DFT results

SnPbSSe (space group Pm) (-2.25% [010] uniaxial strain) was studied in rev-vdW-DF2 (remark: doubtful: the k-points may have missed a band edge, or a crossing of bands), where its directional harmonic mean hole mass ⟨1/mh*⟩⁻¹ equals 0.487 m_e.
Within GW (G0W0 from PBE), the indium yttrium aluminum nitride InY2AlN4 (space group P-4m2) (+1% [100] uniaxial strain) is found to have a calculated energy gap of 0.74 eV.
Experimentally, GaN (wurtzite, P63mc) at ambient pressure has a band gap of 3.4 eV (at Γ). Within r2SCAN+rVV10, gallium(III) nitride (space group Fmm2) (external pressure of 1.5 GPa) is found to have a calculated Eg^dir of 1.948 eV.
Within DFT-LDA, a sheet of GeSb2SeTe3 (+2.4% uniaxial strain in its plane, at right angles to a shortest lattice vector) (remark: doubtful) is found to have an electron affinity χ of 5.33 eV.
Within DFT-LDA, the titanium hafnium ruthenium nitride TiHfRu2N2 (space group P4mm) is found to have a ρ of 10.53 g/cc, a mean nearest-neighbour (NN) spacing of 2.076 angstrom, an a-axis lattice constant of 2.990 angstrom, a lattice parameter c of 8.055 angstrom and an average distance from the Hf site to the atoms in its nearest-neighbour shell of 2.154 angstrom.
Within DFT (PBEsol), AlVO2Se2 (space group Cmmm) is found to have an average volume per atom of 14.3 Å³ per atom.
Within DFT (PBE), the lanthanum titanium silicide LaTiSi2 (space group Pmn21) ((001) in-plane biaxial strain of +1%, no out-of-plane cell relaxation) is found to have a N(E) within ~0.2 eV of EF of 0.711 states/eV per atom, a strain-induced change in total energy of 2.701 meV atom⁻¹ and an average in-plane stress (tensile positive) of 2.271 GPa.
Within r2SCAN meta-GGA, In4GaAsSb4 (space group R-3m) (external pressure of 0.5 GPa) is found to have a ΔV/V0 of -0.794 %.
Within MACE-MPA-0 (machine-learned potential), PbPN3 (space group Amm2) is found to have an E_form of 0.36 eV atom⁻¹.
the mercury beryllium telluride HgBe5Te6 (space group Cm) was studied in DFT (PBEsol), where its E_form equals -0.29 eV atom⁻¹.
the hafnium zirconium tungsten nitride Hf2ZrWN4 (space group Cmmm) was studied in r2SCAN meta-GGA, where its N(E) within ~0.2 eV of EF equals 0.310 states/eV per atom.
the titanium platinum nickel silicide TiPtNi2Si4 (space group Pm) (+1.5% [001] uniaxial strain) was studied in DFT-LDA, where its N(E) within ~0.2 eV of EF equals 0.497 states/eV per atom.
ordered CdSe0.5Te0.5 (space group P3m1) ((11-20) plane strained biaxially by -1.5%) was studied in PET-MAD-S 1.6 (machine-learned potential) (remark: without LO-TO splitting), where its highest optical phonon frequency at Γ equals 174 cm⁻¹.
Within DFT (PBEsol), LiTaNCl (space group P-6m2) is found to have an average volume per atom of 13.2 Å³ per atom.
Within DFT (PBEsol), the palladium nickel germanide Pd3NiGe4 (space group Pm) (external pressure of 2.5 GPa) is found to have a calculated energy gap of 0.00 eV.
Nb5C2Ge2Sn (space group R3m) was studied in PET-MAD-S 1.6 (machine-learned potential) (remark: without LO-TO splitting), where its highest optical phonon frequency at Γ equals 652 cm⁻¹.